Simulation summary

r2SCAN+U+rVV10 run on Rb2CuMnBr6 [I4/mmm] finished: electrons per atom (filled shells, Br 4p) = 5.6, band centre from the Fermi level (filled shells, Br 4p) = -2.45 eV
r2SCAN run on CaPd4Sb2 [P42/mnm] finished: electrons per atom (filled shells, Pd 4d) = 9.4, band centre from the Fermi level (filled shells, Pd 4d) = -3.02 eV, electrons per atom (filled shells, Sb 5s) = 1.6, band centre from the Fermi level (filled shells, Sb 5s) = -10.04 eV, electrons per atom (filled shells, Sb 5p) = 3.7, band centre from the Fermi level (filled shells, Sb 5p) = -3.66 eV
r2SCAN run on La3Ru4P4 [Immm] finished: electrons per atom (filled shells, P 3p) = 3.4, band centre from the Fermi level (filled shells, P 3p) = -4.34 eV
r2SCAN run on Pt2ZnIn [I4/mmm] finished: electrons per atom (filled shells, In 5p) = 2.5, band centre from the Fermi level (filled shells, In 5p) = -4.75 eV
r2SCAN run on thallium tetrafluoroaluminate (TlAlF4) [I4/mcm] finished: electrons per atom (filled shells, F 2p) = 5.7, band centre from the valence band top (filled shells, F 2p) = -3.16 eV
r2SCAN+rVV10 run on GeTeCl [P-1] finished: electrons per atom (filled shells, Ge 4s) = 1.8, band centre from the valence band top (filled shells, Ge 4s) = -7.47 eV, electrons per atom (filled shells, Ge 4p) = 2.0, electrons per atom (filled shells, Te 5s) = 1.8, band centre from the valence band top (filled shells, Te 5s) = -11.48 eV, electrons per atom (filled shells, Te 5p) = 3.9
r2SCAN+rVV10 run on (C4H6O4)(CH4N2S)2 [P-1] finished: electrons per atom (filled shells, N 2p) = 4.1, band centre from the valence band top (filled shells, N 2p) = -5.58 eV, electrons per atom (filled shells, S 3p) = 4.5, band centre from the valence band top (filled shells, S 3p) = -1.01 eV
r2SCAN+rVV10 run on C16H16O6 [P-1] finished: electrons per atom (filled shells, C 2p) = 2.7, band centre from the valence band top (filled shells, C 2p) = -5.68 eV, electrons per atom (filled shells, H 1s) = 0.7, band centre from the valence band top (filled shells, H 1s) = -6.03 eV, electrons per atom (filled shells, O 2p) = 4.3, band centre from the valence band top (filled shells, O 2p) = -4.90 eV
r2SCAN run on Cu2In [Fd-3m] finished: electrons per atom (filled shells, Cu 3d) = 9.8, band centre from the Fermi level (filled shells, Cu 3d) = -3.01 eV, electrons per atom (filled shells, In 5s) = 1.2, band centre from the Fermi level (filled shells, In 5s) = -5.91 eV, electrons per atom (filled shells, In 5p) = 2.5, band centre from the Fermi level (filled shells, In 5p) = -3.96 eV
r2SCAN run on Mg8GaAl2 [Immm] finished: electrons per atom (filled shells, Ga 4s) = 1.6, band centre from the Fermi level (filled shells, Ga 4s) = -6.58 eV, electrons per atom (filled shells, Ga 4p) = 3.9, band centre from the Fermi level (filled shells, Ga 4p) = -2.53 eV, electrons per atom (filled shells, Al 3p) = 3.8, band centre from the Fermi level (filled shells, Al 3p) = -2.53 eV
r2SCAN run on LaCu2InO4 [P-3m1] finished: electrons per atom (filled shells, In 5s) = 0.6, band centre from the valence band top (filled shells, In 5s) = -5.86 eV, electrons per atom (filled shells, In 5p) = 0.8, band centre from the valence band top (filled shells, In 5p) = -3.97 eV, electrons per atom (filled shells, O 2p) = 4.9, band centre from the valence band top (filled shells, O 2p) = -3.59 eV
r2SCAN run on Lu2WO6 [P2/c] finished: electrons per atom (filled shells, Lu 5d) = 1.1, band centre from the valence band top (filled shells, Lu 5d) = -2.97 eV, electrons per atom (filled shells, Lu 4f) = 14, band centre from the valence band top (filled shells, Lu 4f) = -1.56 eV, electrons per atom (filled shells, W 5d) = 3.0, band centre from the valence band top (filled shells, W 5d) = -4.39 eV
r2SCAN+U+rVV10 run on NiPNO5 [Pmn21] finished: electrons per atom (filled shells, O 2p) = 4.7, band centre from the valence band top (filled shells, O 2p) = -3.72 eV
r2SCAN run on MoIrZn2 [P4mm] finished: electrons per atom (filled shells, Mo 4d) = 5.5, band centre from the Fermi level (filled shells, Mo 4d) = -2.57 eV, electrons per atom (filled shells, Ir 5d) = 8.1, band centre from the Fermi level (filled shells, Ir 5d) = -3.32 eV, electrons per atom (filled shells, Zn 3d) = 10, band centre from the Fermi level (filled shells, Zn 3d) = -7.58 eV
r2SCAN run on Sc4Nb2In3C3 [C2/c] finished: electrons per atom (filled shells, Sc 3d) = 1.8, band centre from the Fermi level (filled shells, Sc 3d) = -2.05 eV, electrons per atom (filled shells, Nb 4d) = 4.0, band centre from the Fermi level (filled shells, Nb 4d) = -2.66 eV, electrons per atom (filled shells, In 5s) = 1.2, band centre from the Fermi level (filled shells, In 5s) = -5.19 eV
r2SCAN run on Y2Co2GeC [Immm] finished: electrons per atom (filled shells, Y 4d) = 2.0, band centre from the Fermi level (filled shells, Y 4d) = -2.69 eV, electrons per atom (filled shells, Co 3d) = 7.9, band centre from the Fermi level (filled shells, Co 3d) = -2.23 eV, electrons per atom (filled shells, Ge 4s) = 1.4, band centre from the Fermi level (filled shells, Ge 4s) = -9.48 eV